Computed values

RuAl(110) with 6.0 Cl per nm² on the terrace, etch step *RuCl3 + *Cl → RuCl4(g) (the Ru is an adatom, and takes Cl from the terrace), cell area 1.00 nm² by RPBE//r²SCAN+rVV10 (remark: not checked against measurements; a structure isn't fully relaxed; its electronic state is in doubt; r2SCAN+rVV10's magnetism here may be an artefact; the open-shell product is less sure; the saddle may be that of another motion) => max_(i<j) (E_j − E_i) along the reaction path, including desorption 2.45 eV